DFT results

Calculations on NbGaGe (space group #63) with r2SCAN yield an elastic constant C44 of 102 GPa, an elastic constant C55 of 141 GPa and an elastic constant C66 of 88.0 GPa.

With r2SCAN, we obtain for Sr2Fe2Ge2N (space group #12) an elastic constant C46 of 7.9 GPa.

Calculations on LaRhSi (space group #198) with r2SCAN yield an elastic constant C11 of 122 GPa, an elastic constant C12 of 98.3 GPa and an elastic constant C44 of 26.6 GPa.

With r2SCAN, we obtain for Ag2PdF4 (space group #14) an elastic constant C11 of 57.9 GPa, an elastic constant C12 of 50.2 GPa, an elastic constant C13 of 59.6 GPa, an elastic constant C22 of 68.0 GPa, an elastic constant C23 of 58.7 GPa and an elastic constant C33 of 84.5 GPa.

Calculations on InAlP2S8 (space group #16) with r2SCAN+rVV10 (remark: elastically unstable) yield an elastic constant C11 of 64.2 GPa, an elastic constant C12 of -0.1 GPa, an elastic constant C13 of 7.7 GPa, an elastic constant C22 of 63.7 GPa, an elastic constant C23 of 5.2 GPa and an elastic constant C33 of 10.2 GPa.

With r2SCAN, we obtain for Na3SrB5O10 (space group P-1) an elastic constant C45 of 8.9 GPa, an elastic constant C46 of 9.7 GPa and an elastic constant C56 of 9.9 GPa.

Calculations on Ba2Ca2Ni3C5 (space group #12) with r2SCAN yield an elastic constant C11 of 111 GPa, an elastic constant C12 of 36.5 GPa, an elastic constant C13 of 84.4 GPa, an elastic constant C22 of 130 GPa, an elastic constant C23 of 35.4 GPa and an elastic constant C33 of 96.9 GPa.

Calculations on Sc6As5Te (space group #12) with r2SCAN yield an elastic constant C46 of 16.5 GPa.